Simulation summary

Task: estimate the DFT-PBEsol result for the band of the torsion of OH bonded to Hf (one mode per cell) at the reacting site after the step Hf-O-H* + TiCl4 → Hf-O-TiCl3* + HCl (earlier: HfCl4 binds at O-H and loses Cl as HCl, then H2O replaces the grafted group's Cl with OH, releasing HCl (three times)) on low-cristobalite SiO₂(101) (single-silanol coverage: 4.9 nm⁻²) (1.6 nm² per periodic cell) (remark: such values missed their lab check in r2SCAN+rVV10; the product may have lower forms; less sure, as it couples to atoms that were held).
Answer: harmonic wavenumber 327 cm-1